Relaxed structures from a DFT study of the reaction Si2H6(g) → SiH3* + SiH3* (dissociative adsorption) at the two atoms of one dimer (bare Si and bare Si) on otherwise H-covered 3C-SiC(001)-2×1

They can include metastable forms and reference structures, such as a clean host or a free molecule. Learned potentials proposed many of the starting structures, and made any amorphous part.

A slab (C48H36Si66), relaxed in r2SCAN+rVV10 with the first 48 atoms held:
150
Lattice="12.311 0 0 0 12.311 0 0 0 25" pbc="T T F"
H 1.539 1.739 6
H 4.617 1.739 6
H 7.694 1.739 6
H 10.772 1.739 6
H 1.539 4.416 6
H 4.617 4.416 6
H 7.694 4.416 6
H 10.772 4.416 6
H 1.539 7.895 6
H 4.617 7.895 6
H 7.694 7.895 6
H 10.772 7.895 6
H 1.539 10.572 6
H 4.617 10.572 6
H 7.694 10.572 6
H 10.772 10.572 6
Si 1.539 1.21 7.393
Si 4.617 1.21 7.393
Si 7.694 1.21 7.393
Si 10.772 1.21 7.393
Si 1.539 4.946 7.393
Si 4.617 4.946 7.393
Si 7.694 4.946 7.393
Si 10.772 4.946 7.393
Si 1.539 7.365 7.393
Si 4.617 7.365 7.393
Si 7.694 7.365 7.393
Si 10.772 7.365 7.393
Si 1.539 11.101 7.393
Si 4.617 11.101 7.393
Si 7.694 11.101 7.393
Si 10.772 11.101 7.393
C 0 1.539 8.399
C 3.078 1.539 8.399
C 6.156 1.539 8.399
C 9.233 1.539 8.399
C 0 4.617 8.399
C 3.078 4.617 8.399
C 6.156 4.617 8.399
C 9.233 4.617 8.399
C 0 7.694 8.399
C 3.078 7.694 8.399
C 6.156 7.694 8.399
C 9.233 7.694 8.399
C 0 10.772 8.399
C 3.078 10.772 8.399
C 6.156 10.772 8.399
C 9.233 10.772 8.399
Si 3.091 0 9.527
Si 6.144 0 9.526
Si 9.246 0 9.527
Si 12.299 0 9.526
Si 3.088 3.078 9.456
Si 6.144 3.077 9.455
Si 9.245 3.078 9.457
Si 12.298 3.078 9.457
Si 3.089 6.156 9.525
Si 6.148 6.156 9.526
Si 9.251 6.156 9.527
Si 12.298 6.156 9.528
Si 3.088 9.233 9.456
Si 6.143 9.234 9.455
Si 9.245 9.233 9.457
Si 12.298 9.233 9.457
C 1.538 3.078 10.535
C 7.688 3.076 10.532
C 1.538 9.233 10.535
C 7.688 9.235 10.532
C 1.539 0 10.576
C 4.618 0 10.63
C 7.694 0 10.575
C 10.774 0 10.627
C 4.616 3.077 10.585
C 10.773 3.078 10.587
C 1.539 6.156 10.576
C 4.619 6.156 10.627
C 7.699 6.156 10.574
C 10.775 6.156 10.629
C 4.616 9.234 10.586
C 10.773 9.233 10.587
Si 1.538 1.552 11.624
Si 7.697 1.552 11.622
Si 1.534 4.604 11.624
Si 7.734 4.605 11.623
Si 1.534 7.707 11.624
Si 7.734 7.706 11.624
Si 1.538 10.759 11.624
Si 7.697 10.759 11.622
Si 4.618 1.552 11.719
Si 10.772 1.552 11.716
Si 4.61 4.603 11.711
Si 10.767 4.605 11.725
Si 4.61 7.708 11.711
Si 10.767 7.706 11.725
Si 4.618 10.759 11.719
Si 10.772 10.759 11.716
C 0.02 1.546 12.761
C 3.059 1.545 12.761
C 6.177 1.547 12.763
C 9.214 1.542 12.757
C 0.021 4.612 12.766
C 3.059 4.608 12.756
C 6.167 4.601 12.762
C 9.216 4.605 12.755
C 0.021 7.699 12.766
C 3.058 7.703 12.756
C 6.166 7.709 12.763
C 9.216 7.706 12.755
C 0.02 10.765 12.761
C 3.059 10.766 12.761
C 6.177 10.765 12.762
C 9.214 10.769 12.757
Si 6.709 6.155 13.594
Si 0.347 0 13.789
Si 2.729 0 13.789
Si 6.508 0 13.79
Si 8.889 0 13.786
Si 0.347 3.079 13.807
Si 2.729 3.078 13.803
Si 6.527 3.072 13.807
Si 8.909 3.084 13.798
Si 0.341 6.156 13.803
Si 2.728 6.156 13.776
Si 0.347 9.232 13.807
Si 2.729 9.233 13.803
Si 6.527 9.24 13.807
Si 8.908 9.227 13.798
Si 9.048 6.155 13.979
H 3.439 0 15.095
H 5.797 0 15.095
H 9.596 0 15.093
H 11.952 0 15.096
H 3.453 3.084 15.102
H 5.798 3.088 15.105
H 9.611 3.076 15.107
H 11.95 3.075 15.113
H 5.804 6.146 15.113
H 3.465 6.156 15.072
H 11.98 6.156 15.126
H 3.453 9.227 15.102
H 5.798 9.226 15.104
H 9.61 9.234 15.107
H 11.95 9.236 15.113
Si 5.829 6.153 16.664
H 5.025 4.949 16.98
H 5.057 7.38 16.97
H 8.708 4.886 17.2
H 8.73 7.36 17.228
Si 7.989 6.126 17.559
H 7.695 6.111 19.024

A slab (C48H36Si66), relaxed in r2SCAN+rVV10 with the first 48 atoms held:
150
Lattice="12.311 0 0 0 12.311 0 0 0 25" pbc="T T F"
H 1.539 1.739 6
H 4.617 1.739 6
H 7.694 1.739 6
H 10.772 1.739 6
H 1.539 4.416 6
H 4.617 4.416 6
H 7.694 4.416 6
H 10.772 4.416 6
H 1.539 7.895 6
H 4.617 7.895 6
H 7.694 7.895 6
H 10.772 7.895 6
H 1.539 10.572 6
H 4.617 10.572 6
H 7.694 10.572 6
H 10.772 10.572 6
Si 1.539 1.21 7.393
Si 4.617 1.21 7.393
Si 7.694 1.21 7.393
Si 10.772 1.21 7.393
Si 1.539 4.946 7.393
Si 4.617 4.946 7.393
Si 7.694 4.946 7.393
Si 10.772 4.946 7.393
Si 1.539 7.365 7.393
Si 4.617 7.365 7.393
Si 7.694 7.365 7.393
Si 10.772 7.365 7.393
Si 1.539 11.101 7.393
Si 4.617 11.101 7.393
Si 7.694 11.101 7.393
Si 10.772 11.101 7.393
C 0 1.539 8.399
C 3.078 1.539 8.399
C 6.156 1.539 8.399
C 9.233 1.539 8.399
C 0 4.617 8.399
C 3.078 4.617 8.399
C 6.156 4.617 8.399
C 9.233 4.617 8.399
C 0 7.694 8.399
C 3.078 7.694 8.399
C 6.156 7.694 8.399
C 9.233 7.694 8.399
C 0 10.772 8.399
C 3.078 10.772 8.399
C 6.156 10.772 8.399
C 9.233 10.772 8.399
Si 3.09 0 9.526
Si 6.143 0 9.526
Si 9.245 0 9.526
Si 12.299 0 9.527
Si 3.091 3.078 9.457
Si 6.144 3.078 9.457
Si 9.245 3.077 9.455
Si 12.301 3.078 9.456
Si 3.092 6.156 9.528
Si 6.138 6.156 9.527
Si 9.241 6.156 9.527
Si 12.3 6.156 9.526
Si 3.091 9.233 9.457
Si 6.144 9.233 9.458
Si 9.245 9.234 9.455
Si 12.301 9.233 9.456
C 1.54 3.078 10.535
C 7.7 3.076 10.531
C 1.54 9.233 10.535
C 7.7 9.234 10.532
C 1.539 0 10.576
C 4.616 0 10.627
C 7.695 0 10.574
C 10.771 0 10.629
C 4.616 3.078 10.587
C 10.772 3.077 10.585
C 1.539 6.156 10.576
C 4.614 6.156 10.63
C 7.69 6.156 10.575
C 10.77 6.156 10.628
C 4.616 9.233 10.587
C 10.772 9.233 10.586
Si 1.54 1.552 11.623
Si 7.691 1.552 11.621
Si 1.544 4.604 11.624
Si 7.655 4.604 11.623
Si 1.544 7.707 11.624
Si 7.655 7.706 11.625
Si 1.54 10.759 11.623
Si 7.692 10.759 11.621
Si 4.618 1.552 11.716
Si 10.771 1.552 11.717
Si 4.623 4.605 11.727
Si 10.776 4.603 11.711
Si 4.623 7.706 11.726
Si 10.777 7.708 11.712
Si 4.618 10.759 11.716
Si 10.771 10.759 11.718
C 0.019 1.545 12.76
C 3.058 1.546 12.761
C 6.176 1.543 12.758
C 9.212 1.546 12.76
C 0.018 4.608 12.755
C 3.056 4.613 12.767
C 6.174 4.606 12.758
C 9.218 4.601 12.761
C 0.019 7.704 12.755
C 3.057 7.698 12.767
C 6.174 7.706 12.758
C 9.22 7.708 12.766
C 0.019 10.766 12.761
C 3.058 10.765 12.761
C 6.175 10.769 12.758
C 9.212 10.765 12.76
Si 8.68 6.153 13.604
Si 0.349 0 13.789
Si 2.731 0 13.789
Si 6.501 0 13.786
Si 8.881 0 13.788
Si 0.35 3.077 13.802
Si 2.732 3.079 13.807
Si 6.483 3.084 13.8
Si 8.864 3.07 13.804
Si 0.349 6.156 13.771
Si 2.736 6.156 13.804
Si 0.351 9.233 13.803
Si 2.732 9.233 13.807
Si 6.483 9.227 13.801
Si 8.864 9.242 13.808
Si 6.328 6.157 13.991
H 3.437 0 15.096
H 5.795 0 15.094
H 9.594 0 15.093
H 11.951 0.001 15.095
H 3.44 3.075 15.112
H 5.785 3.077 15.112
H 9.605 3.086 15.097
H 11.938 3.082 15.101
H 9.681 6.115 15.067
H 3.401 6.156 15.13
H 11.912 6.16 15.062
H 3.441 9.238 15.112
H 5.783 9.235 15.111
H 9.602 9.235 15.1
H 11.94 9.226 15.103
Si 9.102 6.088 16.51
H 8.211 4.912 16.58
H 8.362 7.357 16.661
H 11.799 4.695 17.412
H 11.884 7.121 17.646
Si 11.049 5.909 17.809
H 10.612 5.787 19.225

A slab (C48H36Si66), relaxed in r2SCAN+rVV10 with the first 48 atoms held:
150
Lattice="12.311 0 0 0 12.311 0 0 0 25" pbc="T T F"
H 1.539 1.739 6
H 4.617 1.739 6
H 7.694 1.739 6
H 10.772 1.739 6
H 1.539 4.416 6
H 4.617 4.416 6
H 7.694 4.416 6
H 10.772 4.416 6
H 1.539 7.895 6
H 4.617 7.895 6
H 7.694 7.895 6
H 10.772 7.895 6
H 1.539 10.572 6
H 4.617 10.572 6
H 7.694 10.572 6
H 10.772 10.572 6
Si 1.539 1.21 7.393
Si 4.617 1.21 7.393
Si 7.694 1.21 7.393
Si 10.772 1.21 7.393
Si 1.539 4.946 7.393
Si 4.617 4.946 7.393
Si 7.694 4.946 7.393
Si 10.772 4.946 7.393
Si 1.539 7.365 7.393
Si 4.617 7.365 7.393
Si 7.694 7.365 7.393
Si 10.772 7.365 7.393
Si 1.539 11.101 7.393
Si 4.617 11.101 7.393
Si 7.694 11.101 7.393
Si 10.772 11.101 7.393
C 0 1.539 8.399
C 3.078 1.539 8.399
C 6.156 1.539 8.399
C 9.233 1.539 8.399
C 0 4.617 8.399
C 3.078 4.617 8.399
C 6.156 4.617 8.399
C 9.233 4.617 8.399
C 0 7.694 8.399
C 3.078 7.694 8.399
C 6.156 7.694 8.399
C 9.233 7.694 8.399
C 0 10.772 8.399
C 3.078 10.772 8.399
C 6.156 10.772 8.399
C 9.233 10.772 8.399
Si 3.09 0 9.527
Si 6.144 0 9.526
Si 9.247 0 9.527
Si 12.299 0 9.527
Si 3.087 3.077 9.456
Si 6.142 3.077 9.454
Si 9.246 3.079 9.458
Si 12.299 3.078 9.457
Si 3.088 6.156 9.524
Si 6.147 6.156 9.525
Si 9.253 6.156 9.527
Si 12.299 6.156 9.528
Si 3.087 9.234 9.456
Si 6.142 9.234 9.454
Si 9.246 9.232 9.458
Si 12.299 9.233 9.458
C 1.538 3.078 10.535
C 7.687 3.076 10.533
C 1.538 9.233 10.535
C 7.687 9.235 10.533
C 1.539 0 10.576
C 4.617 0 10.627
C 7.695 0 10.572
C 10.774 0 10.627
C 4.616 3.076 10.583
C 10.774 3.079 10.59
C 1.54 6.155 10.575
C 4.619 6.156 10.625
C 7.699 6.156 10.575
C 10.776 6.156 10.632
C 4.616 9.235 10.583
C 10.774 9.232 10.59
Si 7.697 1.55 11.622
Si 1.538 1.552 11.625
Si 1.537 4.605 11.625
Si 7.74 4.603 11.622
Si 1.537 7.706 11.625
Si 7.74 7.708 11.622
Si 1.538 10.759 11.625
Si 7.697 10.761 11.622
Si 4.617 1.551 11.717
Si 10.773 1.551 11.718
Si 4.606 4.601 11.706
Si 10.773 4.606 11.73
Si 4.605 7.71 11.706
Si 10.773 7.705 11.73
Si 4.617 10.76 11.717
Si 10.773 10.76 11.719
C 0.021 1.546 12.762
C 3.059 1.545 12.759
C 6.178 1.546 12.755
C 9.213 1.542 12.757
C 0.028 4.616 12.771
C 3.06 4.608 12.753
C 6.156 4.601 12.768
C 9.218 4.602 12.762
C 0.028 7.695 12.771
C 3.059 7.703 12.753
C 6.156 7.71 12.768
C 9.217 7.709 12.762
C 0.021 10.765 12.762
C 3.059 10.766 12.759
C 6.178 10.766 12.755
C 9.213 10.769 12.757
Si 6.742 6.155 13.536
Si 0.348 0 13.791
Si 2.73 0 13.79
Si 6.505 0 13.787
Si 8.886 0 13.787
Si 0.35 3.078 13.811
Si 2.731 3.077 13.804
Si 6.521 3.063 13.813
Si 8.903 3.078 13.805
Si 0.359 6.155 13.813
Si 2.763 6.156 13.784
Si 0.35 9.233 13.811
Si 2.731 9.234 13.804
Si 6.521 9.248 13.813
Si 8.903 9.233 13.805
Si 9.064 6.156 13.984
H 3.582 6.156 15.035
H 3.44 0 15.094
H 5.79 0 15.089
H 9.594 0 15.093
H 11.952 0 15.097
H 5.782 3.048 15.098
H 3.456 3.085 15.101
H 9.606 3.072 15.111
H 11.948 3.077 15.113
H 11.989 6.155 15.132
H 3.455 9.227 15.101
H 9.605 9.237 15.112
H 11.948 9.235 15.113
H 5.781 9.264 15.098
H 6.771 4.988 16.35
H 6.827 7.385 16.38
H 10.179 4.893 17.011
H 10.221 7.327 17.04
Si 7.232 6.167 17.138
Si 9.541 6.115 17.554
H 6.458 6.168 18.411
H 9.713 6.094 19.037

A slab (C48H36Si66), relaxed in r2SCAN+rVV10 with the first 48 atoms held:
150
Lattice="12.311 0 0 0 12.311 0 0 0 25" pbc="T T F"
H 1.539 1.739 6
H 4.617 1.739 6
H 7.694 1.739 6
H 10.772 1.739 6
H 1.539 4.416 6
H 4.617 4.416 6
H 7.694 4.416 6
H 10.772 4.416 6
H 1.539 7.895 6
H 4.617 7.895 6
H 7.694 7.895 6
H 10.772 7.895 6
H 1.539 10.572 6
H 4.617 10.572 6
H 7.694 10.572 6
H 10.772 10.572 6
Si 1.539 1.21 7.393
Si 4.617 1.21 7.393
Si 7.694 1.21 7.393
Si 10.772 1.21 7.393
Si 1.539 4.946 7.393
Si 4.617 4.946 7.393
Si 7.694 4.946 7.393
Si 10.772 4.946 7.393
Si 1.539 7.365 7.393
Si 4.617 7.365 7.393
Si 7.694 7.365 7.393
Si 10.772 7.365 7.393
Si 1.539 11.101 7.393
Si 4.617 11.101 7.393
Si 7.694 11.101 7.393
Si 10.772 11.101 7.393
C 0 1.539 8.399
C 3.078 1.539 8.399
C 6.156 1.539 8.399
C 9.233 1.539 8.399
C 0 4.617 8.399
C 3.078 4.617 8.399
C 6.156 4.617 8.399
C 9.233 4.617 8.399
C 0 7.694 8.399
C 3.078 7.694 8.399
C 6.156 7.694 8.399
C 9.233 7.694 8.399
C 0 10.772 8.399
C 3.078 10.772 8.399
C 6.156 10.772 8.399
C 9.233 10.772 8.399
Si 3.09 0 9.525
Si 6.143 0 9.525
Si 9.246 0 9.525
Si 12.299 0 9.526
Si 3.088 3.078 9.457
Si 6.143 3.078 9.457
Si 9.241 3.079 9.459
Si 12.296 3.077 9.455
Si 3.092 6.155 9.527
Si 6.145 6.156 9.529
Si 9.244 6.155 9.529
Si 12.297 6.156 9.527
Si 3.092 9.234 9.455
Si 6.148 9.232 9.458
Si 9.246 9.233 9.457
Si 12.3 9.233 9.457
C 1.534 3.076 10.53
C 7.688 3.083 10.538
C 1.543 9.235 10.53
C 7.7 9.229 10.538
C 1.539 0 10.574
C 4.616 0.001 10.625
C 7.694 0 10.57
C 10.773 -0.001 10.625
C 4.617 3.079 10.587
C 10.77 3.077 10.585
C 1.539 6.155 10.573
C 4.619 6.156 10.63
C 7.694 6.155 10.584
C 10.77 6.155 10.63
C 4.619 9.234 10.585
C 10.772 9.233 10.587
Si 1.537 1.551 11.622
Si 7.691 1.551 11.618
Si 1.531 4.6 11.616
Si 7.685 4.609 11.639
Si 1.546 7.711 11.616
Si 7.704 7.702 11.639
Si 1.54 10.76 11.621
Si 7.697 10.76 11.618
Si 10.771 1.55 11.714
Si 4.616 1.551 11.716
Si 4.614 4.603 11.72
Si 10.765 4.601 11.718
Si 4.623 7.71 11.718
Si 10.775 7.708 11.72
Si 4.618 10.762 11.714
Si 10.773 10.76 11.716
C 3.048 4.601 12.743
C 0.029 7.71 12.743
C 0.019 1.545 12.758
C 3.056 1.544 12.758
C 6.174 1.545 12.755
C 9.21 1.537 12.75
C 0.012 4.611 12.761
C 6.161 4.616 12.787
C 9.208 4.598 12.76
C 3.066 7.7 12.761
C 6.181 7.713 12.76
C 9.228 7.695 12.787
C 0.021 10.767 12.757
C 3.059 10.765 12.757
C 6.178 10.774 12.75
C 9.214 10.766 12.755
Si 0.348 0 13.788
Si 2.729 -0.001 13.787
Si 6.504 0.002 13.785
Si 0.346 3.077 13.805
Si 2.727 3.078 13.8
Si 6.5 3.069 13.812
Si 8.88 3.061 13.796
Si 2.723 6.142 13.763
Si 8.895 6.133 13.824
Si 0.356 6.169 13.763
Si 6.494 6.178 13.824
Si 0.35 9.233 13.8
Si 2.732 9.234 13.805
Si 6.509 9.25 13.796
Si 8.889 9.242 13.812
Si 8.885 12.309 13.785
H 3.439 0.001 15.092
H 9.597 0.002 15.089
H 11.949 0 15.092
H 5.79 3.039 15.115
H 9.604 3.046 15.092
H 3.451 3.092 15.097
H 11.943 3.065 15.107
H 3.391 6.076 15.082
H 12 6.235 15.083
H 3.445 9.245 15.107
H 11.936 9.219 15.097
H 5.785 9.265 15.091
H 9.599 9.272 15.114
H 5.792 12.308 15.088
Si 9.587 5.839 16.07
Si 5.805 6.475 16.071
H 10.753 4.95 16.273
H 4.636 7.36 16.275
H 5.556 5.175 16.746
H 8.434 5.173 16.737
H 6.957 7.144 16.734
H 9.842 7.138 16.743

A slab (C48H36Si66), relaxed in r2SCAN+rVV10 with the first 48 atoms held:
150
Lattice="12.311 0 0 0 12.311 0 0 0 25" pbc="T T F"
H 1.539 1.739 6
H 4.617 1.739 6
H 7.694 1.739 6
H 10.772 1.739 6
H 1.539 4.416 6
H 4.617 4.416 6
H 7.694 4.416 6
H 10.772 4.416 6
H 1.539 7.895 6
H 4.617 7.895 6
H 7.694 7.895 6
H 10.772 7.895 6
H 1.539 10.572 6
H 4.617 10.572 6
H 7.694 10.572 6
H 10.772 10.572 6
Si 1.539 1.21 7.393
Si 4.617 1.21 7.393
Si 7.694 1.21 7.393
Si 10.772 1.21 7.393
Si 1.539 4.946 7.393
Si 4.617 4.946 7.393
Si 7.694 4.946 7.393
Si 10.772 4.946 7.393
Si 1.539 7.365 7.393
Si 4.617 7.365 7.393
Si 7.694 7.365 7.393
Si 10.772 7.365 7.393
Si 1.539 11.101 7.393
Si 4.617 11.101 7.393
Si 7.694 11.101 7.393
Si 10.772 11.101 7.393
C 0 1.539 8.399
C 3.078 1.539 8.399
C 6.156 1.539 8.399
C 9.233 1.539 8.399
C 0 4.617 8.399
C 3.078 4.617 8.399
C 6.156 4.617 8.399
C 9.233 4.617 8.399
C 0 7.694 8.399
C 3.078 7.694 8.399
C 6.156 7.694 8.399
C 9.233 7.694 8.399
C 0 10.772 8.399
C 3.078 10.772 8.399
C 6.156 10.772 8.399
C 9.233 10.772 8.399
Si 3.091 0 9.527
Si 6.144 0 9.526
Si 9.246 0 9.527
Si 12.299 0 9.526
Si 3.088 3.078 9.456
Si 6.144 3.077 9.455
Si 9.245 3.078 9.458
Si 12.298 3.078 9.457
Si 3.089 6.155 9.525
Si 6.148 6.156 9.527
Si 9.251 6.155 9.527
Si 12.298 6.155 9.528
Si 3.088 9.233 9.456
Si 6.144 9.234 9.455
Si 9.245 9.233 9.458
Si 12.298 9.233 9.457
C 1.538 3.078 10.535
C 7.688 3.076 10.532
C 1.538 9.233 10.535
C 7.688 9.235 10.532
C 1.539 0 10.576
C 4.618 0 10.63
C 7.694 0 10.575
C 10.774 0 10.627
C 4.616 3.077 10.586
C 10.773 3.078 10.587
C 1.539 6.156 10.576
C 4.619 6.155 10.627
C 7.699 6.156 10.574
C 10.775 6.155 10.629
C 4.616 9.234 10.586
C 10.773 9.233 10.587
Si 1.538 1.552 11.624
Si 7.697 1.552 11.622
Si 1.535 4.604 11.624
Si 7.734 4.606 11.624
Si 1.535 7.707 11.624
Si 7.734 7.705 11.624
Si 1.538 10.759 11.624
Si 7.697 10.759 11.622
Si 4.618 1.552 11.719
Si 10.772 1.552 11.716
Si 4.61 4.603 11.711
Si 10.767 4.605 11.725
Si 4.61 7.708 11.711
Si 10.767 7.706 11.725
Si 4.618 10.759 11.719
Si 10.772 10.759 11.716
C 0.02 1.546 12.761
C 3.059 1.545 12.761
C 6.177 1.547 12.763
C 9.214 1.542 12.757
C 0.022 4.612 12.766
C 3.059 4.608 12.756
C 6.167 4.601 12.762
C 9.216 4.605 12.755
C 0.021 7.699 12.766
C 3.059 7.703 12.756
C 6.167 7.709 12.763
C 9.216 7.706 12.755
C 0.02 10.765 12.761
C 3.059 10.766 12.761
C 6.178 10.764 12.762
C 9.214 10.769 12.757
Si 6.71 6.155 13.593
Si 0.348 0 13.789
Si 2.729 0 13.789
Si 6.508 0 13.791
Si 8.889 0 13.786
Si 0.347 3.079 13.807
Si 2.729 3.078 13.803
Si 6.527 3.072 13.807
Si 8.909 3.084 13.798
Si 0.341 6.156 13.803
Si 2.728 6.156 13.776
Si 0.347 9.232 13.807
Si 2.729 9.233 13.803
Si 6.527 9.239 13.807
Si 8.908 9.227 13.798
Si 9.048 6.156 13.978
H 3.438 0 15.095
H 5.797 0 15.096
H 9.596 0 15.093
H 11.953 0 15.096
H 3.453 3.084 15.103
H 5.799 3.087 15.105
H 9.611 3.076 15.107
H 11.949 3.075 15.112
H 5.807 6.144 15.111
H 3.465 6.156 15.072
H 11.983 6.155 15.127
H 3.453 9.227 15.102
H 5.798 9.226 15.105
H 9.61 9.233 15.107
H 11.948 9.236 15.112
Si 5.833 6.153 16.663
H 5.027 4.95 16.98
H 5.06 7.38 16.967
H 8.709 4.884 17.193
H 8.733 7.358 17.222
Si 7.994 6.124 17.556
H 7.705 6.11 19.022

A slab (C48H36Si66), relaxed in r2SCAN+rVV10 with the first 48 atoms held:
150
Lattice="12.311 0 0 0 12.311 0 0 0 25" pbc="T T F"
H 1.539 1.739 6
H 4.617 1.739 6
H 7.694 1.739 6
H 10.772 1.739 6
H 1.539 4.416 6
H 4.617 4.416 6
H 7.694 4.416 6
H 10.772 4.416 6
H 1.539 7.895 6
H 4.617 7.895 6
H 7.694 7.895 6
H 10.772 7.895 6
H 1.539 10.572 6
H 4.617 10.572 6
H 7.694 10.572 6
H 10.772 10.572 6
Si 1.539 1.21 7.393
Si 4.617 1.21 7.393
Si 7.694 1.21 7.393
Si 10.772 1.21 7.393
Si 1.539 4.946 7.393
Si 4.617 4.946 7.393
Si 7.694 4.946 7.393
Si 10.772 4.946 7.393
Si 1.539 7.365 7.393
Si 4.617 7.365 7.393
Si 7.694 7.365 7.393
Si 10.772 7.365 7.393
Si 1.539 11.101 7.393
Si 4.617 11.101 7.393
Si 7.694 11.101 7.393
Si 10.772 11.101 7.393
C 0 1.539 8.399
C 3.078 1.539 8.399
C 6.156 1.539 8.399
C 9.233 1.539 8.399
C 0 4.617 8.399
C 3.078 4.617 8.399
C 6.156 4.617 8.399
C 9.233 4.617 8.399
C 0 7.694 8.399
C 3.078 7.694 8.399
C 6.156 7.694 8.399
C 9.233 7.694 8.399
C 0 10.772 8.399
C 3.078 10.772 8.399
C 6.156 10.772 8.399
C 9.233 10.772 8.399
Si 3.09 0 9.526
Si 6.143 0 9.526
Si 9.244 0 9.526
Si 12.299 0 9.527
Si 3.091 3.078 9.457
Si 6.144 3.078 9.457
Si 9.245 3.077 9.455
Si 12.301 3.078 9.456
Si 3.092 6.155 9.528
Si 6.138 6.156 9.527
Si 9.241 6.155 9.527
Si 12.3 6.156 9.526
Si 3.091 9.233 9.457
Si 6.144 9.233 9.457
Si 9.245 9.234 9.455
Si 12.301 9.233 9.456
C 1.54 3.078 10.535
C 7.7 3.076 10.531
C 1.54 9.233 10.535
C 7.7 9.235 10.531
C 1.539 0 10.576
C 4.615 0 10.627
C 7.695 0 10.574
C 10.771 0 10.629
C 4.616 3.078 10.588
C 10.772 3.077 10.585
C 1.539 6.155 10.576
C 4.614 6.155 10.63
C 7.69 6.156 10.575
C 10.77 6.155 10.628
C 4.616 9.233 10.588
C 10.772 9.234 10.585
Si 1.54 1.552 11.624
Si 7.692 1.552 11.621
Si 1.544 4.604 11.623
Si 7.655 4.605 11.624
Si 1.544 7.707 11.623
Si 7.655 7.706 11.625
Si 1.54 10.759 11.624
Si 7.692 10.759 11.621
Si 4.618 1.552 11.716
Si 10.771 1.552 11.717
Si 4.623 4.605 11.726
Si 10.776 4.603 11.711
Si 4.623 7.706 11.726
Si 10.776 7.708 11.711
Si 4.617 10.759 11.716
Si 10.771 10.759 11.717
C 0.019 1.545 12.76
C 3.058 1.546 12.761
C 6.176 1.542 12.758
C 9.212 1.546 12.76
C 0.019 4.608 12.755
C 3.057 4.613 12.767
C 6.175 4.606 12.758
C 9.219 4.602 12.763
C 0.019 7.703 12.754
C 3.057 7.698 12.767
C 6.175 7.705 12.758
C 9.219 7.709 12.763
C 0.019 10.766 12.76
C 3.058 10.765 12.762
C 6.176 10.769 12.758
C 9.212 10.765 12.76
Si 8.681 6.155 13.602
Si 0.349 0 13.789
Si 2.731 0 13.789
Si 6.501 0 13.786
Si 8.882 0 13.788
Si 0.35 3.078 13.802
Si 2.732 3.079 13.808
Si 6.483 3.084 13.801
Si 8.865 3.07 13.806
Si 0.349 6.156 13.77
Si 2.737 6.156 13.804
Si 0.35 9.233 13.802
Si 2.731 9.232 13.808
Si 6.483 9.227 13.8
Si 8.865 9.241 13.806
Si 6.331 6.156 13.99
H 3.436 0 15.097
H 5.795 0 15.093
H 9.595 -0.001 15.093
H 11.951 0 15.095
H 3.438 3.075 15.114
H 5.782 3.076 15.11
H 9.605 3.084 15.098
H 11.939 3.085 15.102
H 3.402 6.155 15.13
H 9.686 6.152 15.061
H 11.914 6.156 15.061
H 3.433 9.234 15.117
H 5.78 9.235 15.109
H 9.605 9.23 15.098
H 11.94 9.226 15.103
Si 9.123 6.145 16.511
H 8.296 4.927 16.619
H 8.315 7.376 16.634
H 11.865 4.897 17.501
H 11.884 7.336 17.529
Si 11.084 6.119 17.801
H 10.661 6.106 19.226
